Simulation summary

| crystal | system | theory | remark | result |
|---|---|---|---|---|
| N_O defect in amorphous InGaZnO4 | at an O site originally bonded to Ga at 1.93 Å, Zn at 1.95 Å, Ga at 1.97 Å | DD-PBE0 | a learned potential made the glass; not checked against measurements, and a related check on crystals missed; a single hole may be bound too weakly; one site in one model | transition level below conduction band (0/-1) 0.70 eV; transition level above valence band (0/-1) 2.90 eV |
| Mo-substituted orthorhombic Pca2_1 Hf0.5Zr0.5O2 (Mo on 12.5% of cation sites) compensated by vacancies on 6.25% of cation sites | fully relaxed, one Zr14Hf12Mo4O64 special quasirandom structure (SQS), single-domain, x_1 along the long axis and x_3 along P, with P referenced to fluorite | DFT-PBEsol | not checked against measurements | piezoelectric constant e31 -1.85 C/m²; piezoelectric constant e32 -0.94 C/m²; piezoelectric constant e15 -0.19 C/m²; piezoelectric constant e24 0.31 C/m² |
| fcc Ir(111) roughened by a compact island of about half a monolayer of its own atoms | 102 Å² surface supercell | PBEsol + Boltzmann transport | the same calculation in r2SCAN missed its lab check | diffuseness 1 - p of electron scattering (share of drift momentum lost, 0 if specular) 0.819; added resistivity times thickness per surface of a thick film 4.81 μΩ cm nm |
| the reaction TiH(NH)F* → TiH(NH)* + F* on N/Ti-terminated TiN(100) | - | RPBE//rev-vdW-DF2 | this method puts whole depositions too far uphill | reaction energy (each species adsorbed separately) 1.20 eV |